DFT results

| crystal | symmetry | case | method | remark | softest optical mode frequency at q = 0 (negative if unstable) [cm-1] |
|---|---|---|---|---|---|
| cesium tin gallium fluoride CsSnGaF6 | P1, No. 1 | uniaxially strained by -3.6% along [001], zero transverse strain | PET-MAD-S 1.6+D3(BJ) (machine-learned potential) | doubtful: this method may have relaxed the cell to another structure than the given one | 38.98 |
| sodium lithium yttrium antimonide NaLi2YSb2 | P-3m1, No. 164 | - | MACE-MPA-0 (machine-learned potential) | - | 86.99 |
| Al5N2P2As | R3m, No. 160 | - | PET-OMat-S (machine-learned potential) | - | 50.96 |
| Ti2TaNbCu8 | C2/m | +1% biaxial strain in the (010) plane | r2SCAN | - | 81.10 |
| ZrTiPd2Si4 | P4mm | - | PET-OMAD-S (machine-learned potential) | - | 100.0 |
| TiNBr (titanium nitride bromide) | R-3m, No. 166 | uniaxial strain ε = -3% along [11-20] | optB88-vdW | - | 78.84 |
| CdAl2Te2Se2 | C2 | - | PET-OMat-S (machine-learned potential) | - | 51.02 |
| magnesium hafnium titanium nitride Mg3HfTi2N6 | C2/m, No. 12 | - | PET-OMat-S (machine-learned potential) | - | -83.27 |